Computed values

Formula, Space group, Case, Theory, Surface energy σ [J/m^2]
Sc5Co2, C2/c, "(001) surface, 6.3 Å film", GGA-PBEsol, 1.51